First-principles data

crystal & symmetry & case & functional & remark & result & experimental value \\
\hline
δ-ZrH₂ & - & - & PBE & - & volumetric mass density 5.614 g/cm3; average nearest-neighbor distance 2.077 Å; lattice parameter a 4.796 Å; ⟨d⟩ from the Zr site to its 8 NNs 2.077 Å & ZrH2 (phase not stated): density 5.6 g/cm³ (tetragonal) \\
BaKI₃ & #127 & - & r²SCAN & - & volumetric mass density 3.366 g/cm3; average nearest-neighbor distance 3.485 Å; lattice parameter a 9.068 Å; lattice constant c 6.685 Å; ⟨d⟩ from the Ba site to its 6 NNs 3.389 Å & - \\
β-Sn₃N₄ & - & - & PBEsol & - & volume 16.6 Å³/atom & - \\
SrCd2PAs & P4mm & - & r²SCAN & - & volumetric mass density 4.963 g/cm3; average nearest-neighbor distance 2.727 Å; lattice parameter a 4.421 Å; lattice constant c 7.162 Å; ⟨d⟩ from the Cd site to its 8 NNs 2.938 Å & - \\
Al₃PSb₂ & #156 & on the lattice of Al3AsSb2 & PET-OMat-S (machine-learned potential) & - & C44 25.82 GPa & - \\
rock-salt EuS & - & +1.6% uniaxial strain along [111] & PBEsol & - & magnetic moment per atom 3.48 μB/atom & unstrained EuS (Fm-3m): saturation moment per atom 3.45 μB \\
SnMo₃ & #223 & on the lattice of Nb3Sn & LAK & - & density of states N(E) averaged over approximately E_F ± 0.2 eV 0.665 states/eV per atom & - \\
orthorhombic tridymite (SiO₂) & #20 & +1.5% uniaxial strain along [010] & revPBE+D3(BJ) & doubtful & hole effective mass (harmonic mean over directions) 2.422 m_0 & - \\